freestanding (111)-oriented HfO2 thin film 5 cation layers thick, cut from the ferroelectric orthorhombic Pca2_1 phase, polarization along c, per 45 Å² cell: 4 H2O on each side, 1 H⁺ removed from the positive side and added to the negative side; one-shot HSE06 on r2SCAN+rVV10 orbitals and geometries (remark: this method missed its lab check; some molecules are loosely bound and turn easily; sensitive to the arrangement of H; the k-mesh can miss a band edge); ionisation energy I from bulk Ev at the surface with positive bound charge 6.98 eV; ionization energy from the bulk VBM at the negative polar surface 5.98 eV
Co(Me-amd)2 adsorbed on Co/Si-terminated CoSi(100) precovered with 6.4 Cl per nm², 1.56 nm² cell, Me-amd: N,N'-dimethylacetamidinate; r2SCAN+rVV10//rev-vdW-DF2 (remark: the same calculation in rev-vdW-DF2 missed its lab check on clean surfaces; the energy of spin polarization is rev-vdW-DF2's; the slab's lower magnetic state isn't used; may be bound too weakly, as this method favours another spin); E_ads (negative if bound) -2.63 eV
the gas-phase dissociative ionization e⁻ + AuMe(NH3) → AuMe + NH3⁺ + 2 e⁻; CCSD(T)//ωB97X-D3(BJ) (remark: not checked against measurements); thermochemical onset at 0 K 11.37 eV
bare copper(111), HfCl4 adsorbed on a full inhibitor layer of acetic acid (bound by AcOH → C2H3O2* + ½ H2; 6.7 per nm²), cell footprint 1.48 nm²; transition-state theory on rev-vdW-DF2//r2SCAN+rVV10 (remark: not checked against measurements; the inhibitors move aside, over an unknown barrier; with estimated vibrations); Arrhenius Ea for molecular desorption at 250 °C 0.65 eV; lg(k_des/s⁻¹), molecular desorption, T = 150 °C 8.2; lg(k_des/s⁻¹), molecular desorption, T = 250 °C 9.7; lg(k_des/s⁻¹), molecular desorption, T = 350 °C 10.7
gas-phase reaction CF3CHO → CF3CO + H; a collision-limit estimate on ωB97M-V//PBE0-D3(BJ) with Lindemann falloff (remark: not checked against measurements); log10 of the upper-bound rate coefficient in s⁻¹ (300 °C, 100 Pa N2 buffer gas) -18.2
Zr at the Σ5 (310)[001] symmetric tilt grain boundary in bcc Mo, one solute atom per 0.78 nm²; r2SCAN (remark: this method missed its lab check); impurity segregation energy from substitutional solution in bulk molybdenum, energetically most favourable site (negative if bound) -0.47 eV
non-crystalline Al2O3 with 7.2 surface OH groups per square nanometer, reaction C3H7O* + H2 → iPrOH + H* at a full inhibitor layer of isopropanol (bound by iPrOH + OH* → C3H7O* + H2O; 3.6 per nm²), A = 1.11 nm², P = 10 Pa; transition-state theory on HSE06-D3(BJ)//r2SCAN+rVV10 (remark: r2SCAN+rVV10 missed its lab check on layers' densities and losses; one patch of a glass that a learned potential made; the slab has a lower form); log10 of the net rate per site in s⁻¹ at 150 °C, for this reaction in the absence of competing ones -20.1; log10 of the net rate per site in s⁻¹ at 250 °C, for this reaction in the absence of competing ones -14.7; log10 of the net rate per site in s⁻¹ at 350 °C, for this reaction in the absence of competing ones -11.2; log10 of the net rate per site in s⁻¹ at 450 °C, for this reaction in the absence of competing ones -8.7
amorphous form of InGaZnO4, Ga atom (bonded to 4 O; 3.79 Å from the defect) at an O vacancy holding one H (charge -1; as H on metal; the missing O was bonded to 1 In, 1 Ga and 1 Zn; nearest metals Ga at 1.4 Å, In at 1.7 Å, Zn at 2.2 Å, Zn at 3.3 Å and In at 3.5 Å); HSE06 on r2SCAN geometries (remark: such values missed their lab check; a learned potential made the glass; metals trap two of the electrons, and in HSE06 such forms are almost never as stable as charge +1); C_Q (e²qQ/h) of ⁷¹Ga -9.7 MHz